DFT results

At the PBEsol on HSE06 geometries level, Ga on the Al site next to an Al vacancy defect in wurtzite aluminum nitride (P6$_{3}$mc, no. 186) (charge -2, spin 1/2, about Cs symmetry, nucleus: Al with 4 N at 1.80 to 1.93 Å, 3.8 Å from the atom with the most spin, mean of 2 alike) (remark: the isotropic part lacks core polarization) shows an isotropic ²⁷Al hyperfine coupling a of -3.20 MHz and an axial ²⁷Al hyperfine coupling b (A∥ = a + 2b) of 0.22 MHz.